{"formula": "•Si≡N3 defect near the interface of Si3N4 on polar-face Al0.25Ga0.75N", "case": "1.0 Å into the amorphous Si3N4 from interface 2, the N face, (000-1), of Al0.25Ga0.75N against Si3N4, total charge 0, reaction: among the atoms of Si• + HCl, a step that breaks N-Si and Si-H and forms N-H and Si-Cl", "xc": "HSE06 hybrid DFT", "remark": "one path at one site in one model; a more direct path may be much lower; the dangling bond's spin starts on another atom; not checked against measurements", "E_TS − E(DB⁰) − E(HCl, gas) [eV]": 1.37}
{"formula": "•Ga≡N3 defect near the interface of SiO2 on polar-face GaN", "case": "0.7 Å into the GaN from interface 1, the Ga face, (0001), of GaN against SiO2, total charge 0, reaction: among the atoms of Ga• + HCl, a step that breaks O-H and forms Ga-Cl", "xc": "r2SCAN meta-GGA", "remark": "one path at one site in one model; a more direct path may be much lower; a doubtful saddle; no saddle lies above both ends; not checked against measurements", "E_TS − E(DB⁰) − E(HCl, gas) [eV]": 0.53}
{"formula": "Si dangling bond backed by two C and one N near the nitrided SiO₂/4H-SiC(11-20) interface", "case": "0.6 Å into the 4H-SiC from interface 1, total charge 0, reaction: Si• + HCl → Si-Cl + H", "xc": "HISS", "remark": "one path at one site in one model; not checked against measurements", "E_TS − E(DB⁰) − E(HCl, gas) [eV]": 0.93, "reaction energy for infinitely separated reactants and products [eV]": 0.04}